Simulation summary

Formula	System	Functional	Isotropic HFCC for ¹³C [MHz]	¹³C anisotropic hyperfine parameter b (A∥ = a + 2b) [MHz]	Voronoi atomic spin population ρ [electrons]	PAW-sphere s spin population of the atom [electrons]	Local p-channel spin population (PAW-sphere projection) [electrons]
cubic diamond (carbon)	Na substitutional, charge -1, spin 1, about C2v symmetry, nucleus: C with 4 C at 1.52 to 1.54 Å, 3.65 Å from the atom with the most spin, mean of 6 alike	HSE06	5.00	0.85	0.011	0.002	0.007